When BeCu [R-3m, rhombohedral] is calculated with r2SCAN meta-GGA, the mass per unit volume is 6.24 g/cm³, the cohesive energy is 3.92 eV per atom and the density of states at the Fermi energy is 0.302 per eV per atom.